First-principles data

| Compound | Space group | System | Functional | Remark | Result |
|---|---|---|---|---|---|
| Si2H6 adsorbed on the Mo(321) surface precovered with 10.8 × 10^14 F atoms/cm² | - | in-plane cell area 1.11 nm² | rev-vdW-DF2 | an adsorbate has partly split; an adsorbed state may be short-lived; it may split as it lands | net Bader charge on the adsorbate -0.50 e; work function change on adsorption 0.21 eV; highest harmonic wavenumber of the adsorbate 2172 cm-1 |
| the reaction Al(CH3)2F* → Al(CH3)2* + F* on Al/Ru-terminated RuAl(110) | - | - | rev-vdW-DF2 | this method missed its lab check | activation barrier from the adsorbed reactant 0.73 eV; energy of the transition state relative to the gas-phase reactant -1.07 eV |
| O vacancy in the vicinity of the a-InGaZnO4/a-SiO2 interface (model no. 2) | - | 1.8 Å into the amorphous SiO2 from interface 1, total charge 0, reaction: among the atoms of Si-Si + NH3, a step that breaks Si-H and N-H and forms Si-H and N-H | HSE06 hybrid DFT | one path at one site in one model; only one step of a longer route, starting from an intermediate; not checked against measurements | reaction energy (final less initial state) 0.00 eV |
| rocksalt BaO with 1 Ba replaced by Ca in a supercell of 16 formula units | - | fully relaxed, R3m, pseudocubic setting, a ≤ b ≤ c | r²SCAN+rVV10 | this method missed its lab check; the cell is polar, so this may be a frozen ferroelectric's response | soft-mode frequency along a 38 cm-1; soft-mode frequency along b 38 cm-1; soft-mode frequency along c 38 cm-1; soft-mode share of the ionic permittivity along a 0.40; soft-mode share of the ionic permittivity along b 0.40; soft-mode share of the ionic permittivity along c 0.40 |
| amorphous InZnO_x (In/Zn = 1/1) | - | O atom (bonded to 2 In and 2 Zn; 3.82 Å from the defect) at interstitial H (charge +1; as a hydroxyl; nearest metals Zn at 2.5 Å, Zn at 2.5 Å, In at 2.6 Å, Zn at 2.9 Å and Zn at 2.9 Å) | r2SCAN meta-GGA | such values missed their lab check; a learned potential made the glass | quadrupole coupling C_Q of ¹⁷O 1.89 MHz; field-gradient asymmetry η 0.23 |
| amorphous InZnO_x (In/Zn = 1/3) | - | In atom (with a share of the trapped electrons; neighbours O at 2.08, 2.09 and 2.17 Å; nearest metal In at 3.04 Å; 1.5 Å from the defect) at an O vacancy (charge 0; the missing O was bonded to 2 In and 2 Zn; nearest metals In at 1.5 Å, In at 2.0 Å, Zn at 2.5 Å, Zn at 2.9 Å and Zn at 3.0 Å) | HSE06 ΔSCF on r²SCAN geometries | not checked against measurements; a learned potential made the glass; includes a lasting rearrangement of the glass | core-level In 3d binding-energy shift (relative to its element's mean in the defect-free film) -0.65 eV |
| dimerized Ge(100) (2×1) fully covered by OH/H pairs, one per dimer, with the OH groups in line along one side of the row | - | C atom (in C9H17N2Zr; bonded to H, 2 C and Zr; one of 5 alike) of the adsorbed product of the step O-H* + ZrCp(NMe2)3 → O-Zr(C5H5)(NMe2)2* + HNMe2, surface concentration Γ = 0.78 nm⁻² | HSE06 ΔSCF on r²SCAN+rVV10 geometries | its lab check passed, but had no case like this; the product may have lower forms | core-level C 1s binding energy (from the vacuum level of the adsorbate-free surface, calibrated to one measured line) 289.48 eV |
| one adsorbed In atom on an Ta(110) substrate | - | - | transition-state theory on r²SCAN+rVV10 | this method missed its lab check on barriers; only a scale, as the barrier is under 3 kT | rate per path of hopping in the easiest direction (400 °C) 1.6e+11 s⁻¹ |
| amorphous GaZnO_x (Ga/Zn = 2/1) | - | O atom (bonded to 2 Ga and 1 Zn; 3.86 Å from the defect) at interstitial H (charge -1; as a hydroxyl; nearest metals Ga at 2.3 Å, Zn at 2.4 Å, Ga at 2.5 Å, Ga at 2.5 Å and Zn at 2.7 Å) | r2SCAN meta-GGA | such values missed their lab check; a learned potential made the glass; metals trap two of the electrons; includes a lasting rearrangement of the glass | quadrupole coupling C_Q of ¹⁷O 5.46 MHz; field-gradient asymmetry η 0.76 |
| α-cristobalite SiO2(101) with 4.9 single silanols per nm² | - | surface O atom (bonded to H and Si, and to Hf of the adsorbate; donating an H bond to O; 0.1 Å above the adsorbate-free surface's top heavy atom) beside the adsorbed product of the step O-Hf(NEtMe)3* + O → O-HfO(NEtMe)2* + NEtMe (earlier: Hf(NEtMe)4 binds at O-H and loses NEtMe as HNEtMe), coverage 0.61 per nm² | PBEsol ΔSCF on r²SCAN+rVV10 geometries | its lab check passed, but had no case like this; the product may have lower forms | core-level O 1s binding energy (from the vacuum level of the adsorbate-free surface, calibrated to one measured line) 538.43 eV; core-level O 1s binding-energy shift (relative to the substrate's own line) 0.49 eV |
| aqueous cleavage of the Si-Si bond of SiH-Si at a corner of a ten-atom silicon cage capped with H, as on a (111) face (a cluster model of silicon), by HF2⁻ with NH4⁺ | - | 3 extra explicit H2O, [preassociated etchant] = 1 M, associative mechanism | ωB97M-V/C-PCM//B3LYP-D4 | this method missed its lab check | Gibbs energy of the reactant complex relative to the separated reactants (25 °C) 36.7 kJ/mol; Gibbs energy of the first transition state relative to the separated reactants (Si-F forms and 2 H transfers, 25 °C) 82.9 kJ/mol; Gibbs energy of the first intermediate relative to the separated reactants (adduct, 25 °C) 75.9 kJ/mol; Gibbs energy of the second intermediate relative to the separated reactants (with the bond broken and a new group on the center, 25 °C) 113.2 kJ/mol; Gibbs energy of the third transition state relative to the separated reactants (2 H transfers, 25 °C) 126.8 kJ/mol; Gibbs energy of the product complex relative to the separated reactants (25 °C) -32.7 kJ/mol |
| substitutional Ga on the Ru site in amorphous Ru72B28 | - | avg. over sites | RPBE on r²SCAN geometries | not checked against measurements; a learned potential made the glass; some hops differ from the host atom's; sites were chosen for an easy hop of the host's atom | binding energy to a neighbouring Ru vacancy (positive if they attract) 0.24 eV |
| TiN | Fm-3m | ordered alloy with Ta on 1 of 8 Ti sites, neutral Ti7TaN8 cell of symmetry Fm-3m, in tension along [100], other stresses relaxed | r2SCAN meta-GGA | not checked against measurements; earlier instabilities weren't tested; the pure host has one before its peak | ideal tensile strength (first peak of the true stress) 33.8 GPa; engineering tensile strain at the peak stress 12.5 % |
| silicon | - | Au at a substitutional site neighboring Sn at a substitutional site, charge +1, spin 1, about C3v symmetry, nucleus: Si with 4 Si at 2.34 to 2.36 Å, 3.91 Å from the atom with the most spin, mean of 6 alike | r²SCAN on HSE06 geometries | the ground state is unsure; the isotropic part lacks core polarization | isotropic ²⁹Si hyperfine coupling a -5.47 MHz; axial ²⁹Si hyperfine coupling b (A∥ = a + 2b) -1.96 MHz |
| amorphous In-Ga-Zn oxide (In:Ga:Zn = 2:1:3) | - | Ga atom (neighbours O at 1.81, 1.82, 1.83 and 2.00 Å; nearest metal In at 2.96 Å; 2.51 Å from the defect) at interstitial H (charge +1; as a hydroxyl; nearest metals Zn at 2.3 Å, Ga at 2.5 Å, Ga at 2.6 Å, In at 2.6 Å and In at 2.9 Å) | LAK ΔSCF on r²SCAN geometries | not checked against measurements; a learned potential made the glass; without the cell's charged background, about 0.2 eV higher per unit of positive charge | core-level Ga 2p binding-energy shift (relative to its element's mean in the defect-free film) -0.16 eV |
| β-Si3N4(0001) with NH2 at 6.0 × 10¹⁴ cm⁻² and NH at 6.0 × 10¹⁴ cm⁻² | - | reaction N-H* + AlH3(NEtMe2) → N-AlH2(NEtMe2)* + H2 (first ligand exchange), in-plane supercell area of 1.50 nm² | r²SCAN+rVV10 | - | highest occupied level of the slab (before the step, relative to vacuum) -4.24 eV; lowest unoccupied level of the slab (before the step, relative to vacuum) -0.54 eV; change in the cell's outward dipole (at the transition state, from the surface before the step) 0.19 e Å |